First-principles data

According to r2SCAN shifted to the HSE06 gap, V₂O₂(CN₂) in P3̄m1, No. 164 has a photon energy hν at the 1 per micron onset of direct absorption of 3.29 eV, a calculated absorption onset energy minus bandgap of 0.46 eV, a photon energy hν at the 10 per micron onset of direct absorption of 3.49 eV, an α_dir(589 nm) of 0.00 per μm and an ideal solar cell efficiency η (thickness L = 0.5 μm, direct absorption) of 2.0 %.
At the r2SCAN+U shifted to the HSE06 gap level, Rb₄CoSi₂O₇ in P1̄, No. 2 shows a photon energy hν at the 1 per micron onset of direct absorption of 4.85 eV, a calculated absorption onset energy minus bandgap of 1.15 eV, a photon energy hν at the 10 per micron onset of direct absorption of 5.01 eV, an α_dir(589 nm) of 0.00 per μm and an ideal solar cell efficiency η (thickness L = 0.5 μm, direct absorption) of 0.0 %.
At the r2SCAN+rVV10 shifted to the HSE06 gap level, Ag₂TeBr₆ in R3̄, No. 148 shows a photon energy hν at the 1 per micron onset of direct absorption of 2.94 eV, a calculated absorption onset energy minus bandgap of 0.08 eV, a photon energy hν at the 10 per micron onset of direct absorption of 3.02 eV, an α_dir(589 nm) of 0.00 per μm and an ideal solar cell efficiency η (thickness L = 0.5 μm, direct absorption) of 5.2 %.
According to r2SCAN+rVV10 shifted to the HSE06 gap, C14H24Cl2N4O10 in P-1 has a photon energy hν at the 1 per micron onset of direct absorption of 5.24 eV, a calculated absorption onset energy minus bandgap of 0.01 eV, a photon energy hν at the 10 per micron onset of direct absorption of 5.25 eV, an α_dir(589 nm) of 0.00 per μm and an ideal solar cell efficiency η (thickness L = 0.5 μm, direct absorption) of 0.0 %.
According to r2SCAN shifted to the HSE06 gap, ZrSn(BO₃)₂ in R3̄, No. 148 has a photon energy hν at the 1 per micron onset of direct absorption of 4.64 eV, a calculated absorption onset energy minus bandgap of 0.05 eV, a photon energy hν at the 10 per micron onset of direct absorption of 4.70 eV, an α_dir(589 nm) of 0.00 per μm and an ideal solar cell efficiency η (thickness L = 0.5 μm, direct absorption) of 0.0 %.
At the r2SCAN+rVV10 shifted to the HSE06 gap level, CaSb₂F₁₂ in C2, No. 5 shows a photon energy hν at the 1 per micron onset of direct absorption of 7.34 eV, a calculated absorption onset energy minus bandgap of 0.09 eV, a photon energy hν at the 10 per micron onset of direct absorption of 7.89 eV, an α_dir(589 nm) of 0.00 per μm and an ideal solar cell efficiency η (thickness L = 0.5 μm, direct absorption) of 0.0 %.
At the r2SCAN shifted to the HSE06 gap level, AcCrO₄F in C2/m, No. 12 shows a photon energy hν at the 1 per micron onset of direct absorption of 4.26 eV, a calculated absorption onset energy minus bandgap of 0.18 eV, a photon energy hν at the 10 per micron onset of direct absorption of 4.39 eV, an α_dir(589 nm) of 0.00 per μm and an ideal solar cell efficiency η (thickness L = 0.5 μm, direct absorption) of 0.0 %.
According to r2SCAN shifted to the HSE06 gap, Rb3Al2H9 in P63/mmc has a photon energy hν at the 1 per micron onset of direct absorption of 5.08 eV, a calculated absorption onset energy minus bandgap of 0.90 eV, a photon energy hν at the 10 per micron onset of direct absorption of 5.95 eV, an α_dir(589 nm) of 0.00 per μm and an ideal solar cell efficiency η (thickness L = 0.5 μm, direct absorption) of 0.0 %.
According to r2SCAN shifted to the HSE06 gap, Ca₂Cu(PO₄)₂ in C2/m, No. 12 has a photon energy hν at the 1 per micron onset of direct absorption of 4.28 eV, a calculated absorption onset energy minus bandgap of 0.07 eV, a photon energy hν at the 10 per micron onset of direct absorption of 4.28 eV, an α_dir(589 nm) of 0.00 per μm and an ideal solar cell efficiency η (thickness L = 0.5 μm, direct absorption) of 0.0 %.
According to r2SCAN shifted to the HSE06 gap, RbKZrO₃ in C2/c, No. 15 has a photon energy hν at the 1 per micron onset of direct absorption of 5.36 eV, a calculated absorption onset energy minus bandgap of 0.40 eV, a photon energy hν at the 10 per micron onset of direct absorption of 6.32 eV, an α_dir(589 nm) of 0.00 per μm and an ideal solar cell efficiency η (thickness L = 0.5 μm, direct absorption) of 0.0 %.
According to r2SCAN+rVV10 shifted to the HSE06 gap, TlGeF₃ in P2₁/m, No. 11 has a photon energy hν at the 1 per micron onset of direct absorption of 4.39 eV, a calculated absorption onset energy minus bandgap of 0.37 eV, a photon energy hν at the 10 per micron onset of direct absorption of 4.41 eV, an α_dir(589 nm) of 0.00 per μm and an ideal solar cell efficiency η (thickness L = 0.5 μm, direct absorption) of 0.0 %.
According to r2SCAN+rVV10 shifted to the HSE06 gap, Rb₂Ag₂CaBr₆ in C2/m, No. 12 has a photon energy hν at the 1 per micron onset of direct absorption of 4.02 eV, a calculated absorption onset energy minus bandgap of 0.27 eV, a photon energy hν at the 10 per micron onset of direct absorption of 4.73 eV, an α_dir(589 nm) of 0.00 per μm and an ideal solar cell efficiency η (thickness L = 0.5 μm, direct absorption) of 0.0 %.
According to r2SCAN shifted to the HSE06 gap, FrP2IO8 in C2/m has a photon energy hν at the 1 per micron onset of direct absorption of 3.91 eV, a calculated absorption onset energy minus bandgap of 0.28 eV, a photon energy hν at the 10 per micron onset of direct absorption of 4.04 eV, an α_dir(589 nm) of 0.00 per μm and an ideal solar cell efficiency η (thickness L = 0.5 μm, direct absorption) of 0.1 %.
At the r2SCAN shifted to the HSE06 gap level, RbLi2Ga2(BO3)3 in P2/c shows a photon energy hν at the 1 per micron onset of direct absorption of 6.60 eV, a calculated absorption onset energy minus bandgap of 0.78 eV, a photon energy hν at the 10 per micron onset of direct absorption of 7.67 eV, an α_dir(589 nm) of 0.00 per μm and an ideal solar cell efficiency η (thickness L = 0.5 μm, direct absorption) of 0.0 %.
According to r2SCAN shifted to the HSE06 gap, K2Li4UO6 in P-3m1 has a photon energy hν at the 1 per micron onset of direct absorption of 5.17 eV, a calculated absorption onset energy minus bandgap of 1.16 eV, a photon energy hν at the 10 per micron onset of direct absorption of 5.34 eV, an α_dir(589 nm) of 0.00 per μm and an ideal solar cell efficiency η (thickness L = 0.5 μm, direct absorption) of 0.0 %.
At the r2SCAN+rVV10 shifted to the HSE06 gap level, Na2InGaBr4 in P2/m shows a photon energy hν at the 1 per micron onset of direct absorption of 3.32 eV, a calculated absorption onset energy minus bandgap of 0.31 eV, a photon energy hν at the 10 per micron onset of direct absorption of 3.78 eV, an α_dir(589 nm) of 0.00 per μm and an ideal solar cell efficiency η (thickness L = 0.5 μm, direct absorption) of 1.9 %.
At the r2SCAN shifted to the HSE06 gap level, K₄Nb₈SiO₁₈(PO₄)₄ in P4̄m2, No. 115 shows a photon energy hν at the 1 per micron onset of direct absorption of 3.81 eV, a calculated absorption onset energy minus bandgap of 0.32 eV, a photon energy hν at the 10 per micron onset of direct absorption of 4.44 eV, an α_dir(589 nm) of 0.00 per μm and an ideal solar cell efficiency η (thickness L = 0.5 μm, direct absorption) of 0.2 %.
According to r2SCAN shifted to the HSE06 gap, GaV₃O₉ in C2/c, No. 15 has a photon energy hν at the 1 per micron onset of direct absorption of 4.07 eV, a calculated absorption onset energy minus bandgap of 0.11 eV, a photon energy hν at the 10 per micron onset of direct absorption of 4.29 eV, an α_dir(589 nm) of 0.00 per μm and an ideal solar cell efficiency η (thickness L = 0.5 μm, direct absorption) of 0.0 %.
At the r2SCAN shifted to the HSE06 gap level, K₃Sr(CO₃)(PO₄) in P2₁/m, No. 11 shows a photon energy hν at the 1 per micron onset of direct absorption of 7.30 eV, a calculated absorption onset energy minus bandgap of 1.35 eV, a photon energy hν at the 10 per micron onset of direct absorption of 8.41 eV, an α_dir(589 nm) of 0.00 per μm and an ideal solar cell efficiency η (thickness L = 0.5 μm, direct absorption) of 0.0 %.
According to r2SCAN+rVV10 shifted to the HSE06 gap, PuHCl₂ in R3m, No. 160 has a photon energy hν at the 1 per micron onset of direct absorption of 3.14 eV, a calculated absorption onset energy minus bandgap of 0.17 eV, a photon energy hν at the 10 per micron onset of direct absorption of 3.20 eV, an α_dir(589 nm) of 0.00 per μm and an ideal solar cell efficiency η (thickness L = 0.5 μm, direct absorption) of 3.0 %.
According to r2SCAN shifted to the HSE06 gap, K₂(H₆TeO₆)(SeO₄) in C2/c, No. 15 has a photon energy hν at the 1 per micron onset of direct absorption of 6.05 eV, a calculated absorption onset energy minus bandgap of 0.34 eV, a photon energy hν at the 10 per micron onset of direct absorption of 6.87 eV, an α_dir(589 nm) of 0.00 per μm and an ideal solar cell efficiency η (thickness L = 0.5 μm, direct absorption) of 0.0 %.
According to r2SCAN+rVV10 shifted to the HSE06 gap, CsNbSBr₄ in C2, No. 5 has a photon energy hν at the 1 per micron onset of direct absorption of 2.88 eV, a calculated absorption onset energy minus bandgap of 0.18 eV, a photon energy hν at the 10 per micron onset of direct absorption of 3.31 eV, an α_dir(589 nm) of 0.00 per μm and an ideal solar cell efficiency η (thickness L = 0.5 μm, direct absorption) of 5.6 %.
According to r2SCAN+rVV10 shifted to the HSE06 gap, C₄H₇N₂O₃PZn in P2₁2₁2₁, No. 19 has a photon energy hν at the 1 per micron onset of direct absorption of 6.04 eV, a calculated absorption onset energy minus bandgap of 0.00 eV, a photon energy hν at the 10 per micron onset of direct absorption of 6.07 eV, an α_dir(589 nm) of 0.00 per μm and an ideal solar cell efficiency η (thickness L = 0.5 μm, direct absorption) of 0.0 %.
At the r2SCAN shifted to the HSE06 gap level, Na₄MgTeO₆ in C2, No. 5 shows a photon energy hν at the 1 per micron onset of direct absorption of 4.98 eV, a calculated absorption onset energy minus bandgap of 0.38 eV, a photon energy hν at the 10 per micron onset of direct absorption of 5.41 eV, an α_dir(589 nm) of 0.00 per μm and an ideal solar cell efficiency η (thickness L = 0.5 μm, direct absorption) of 0.0 %.